Simulation summary

When O interstitial in low-density amorphous InGaZnO₄ (5.24 g/cm³) (at a site where it rests at charge 0 as a peroxide ion, with O bonded to Ga at 1.93 Å, Zn at 2.25 Å, In at 2.48 Å, and O bonded to Zn at 2.11 Å, In at 2.15 Å, Zn at 2.38 Å) is calculated with DD-PBE0 (remark: a learned potential made the glass; not checked against measurements, and a related check on crystals missed; a single hole may be bound too weakly; one site in one model; a lower form of another sort isn't counted), the effective electron–electron correlation energy U is -0.75 eV.